First-principles data

SiO2 (amorphous, surface OH: 4.1 nm⁻²), band of the wag of CH2 bonded to C and Si (mixed with the rock of CH3 bonded to C; one mode per cell) at the reacting site after the step O-H* + Si(nPr)(OMe)3 → O-Si(nPr)(OMe)2* + MeOH, cell area 1.5 nm²
functional: r²SCAN+rVV10
remark: not checked against measurements; one small patch, and a learned potential made the glass; the product may have lower forms
infrared band strength per cell for out-of-plane polarisation: 27 km/mol

Si(001)-2×1 with adsorbed H on all spectator sites, band of the rock of SiH3 bonded to Ge (2 modes per cell) at the reacting site after the step Si2H6(g) → SiH3* + SiH3* (at neighbouring atoms of two dimers in one row (bare Si and bare Ge)), cell area 2.4 nm²
functional: GGA-PBEsol
remark: not checked against measurements; the product may have lower forms
infrared band strength per cell for out-of-plane polarisation: 0.3 km/mol